Calculated properties

DFT-r2SCAN predicts that Ta at the Σ5 (310)[001] symmetric tilt grain boundary in bcc W (most stable site, one solute atom per 0.79 nm²) has a distance from the Ta solute to the nearest W atom of 2.71 angstrom, a Bader charge of the Ta solute of 0.82 e and a tantalum solute atomic volume from Voronoi analysis of 18.4 Å^3.